DFT results

Compound; Space group; System; Functional; Remark; Result
p(2×2) asymmetric-dimer reconstruction of clean Ge(100); -; Cl atom (bonded to Hf, and to Ge of the surface) of intact adsorbed HfCl4, adsorbate coverage of 0.78 per nm²; r2SCAN+rVV10; -; "chlorine–hafnium bond length 2.48 angstrom; r(Cl_ads–Ge_surf) 2.52 angstrom; perpendicular height above the outermost heavy atom of the adsorbate-free substrate 1.7 angstrom"
sulfur atom replacing tin in a free-standing 1T-SnS₂ monolayer; -; -; r2SCAN+rVV10; not checked against measurements; "formation energy when neutral (from α-S and α-Sn) 3.40 eV; E_f (q = 0, Sn-rich) 4.09 eV; E_f (q = 0, S-rich) 2.02 eV"
clean AlN(101̄0) surface; -; "surface N atom (bonded to 3 Al, and to Si of the adsorbate; 0.2 Å above the adsorbate-free surface's top heavy atom) beside reacted SiCl4 (split into Cl3Si (on Al and N) and Cl (on Al)), adsorbate coverage of 1.08 per nm²"; r2SCAN on r2SCAN+rVV10 geometries; other products may be lower; "N Bader charge (ground state) -2.35 e; Bader charge of N with the core hole (hole charge included) -1.76 e"
orthorhombic SrIr₂B₂; Fddd, no. 70; crystal structure from r²SCAN, cell edges a, b, c in order of increasing length; r2SCAN+SOC + Boltzmann transport with a constant mean free path; "the same calculation in r2SCAN missed its lab check; the mean Hall coefficient's sign depends on the scattering that is assumed; so anisotropic that a polycrystal's value can lie far from the mean"; "apparent carrier conc. n_Hall at 295 K (from magnitude of avg. RH) 0.772 ×10²² cm⁻³; 295 K Hall mobility per nm of MFP 1.90 cm²/Vs"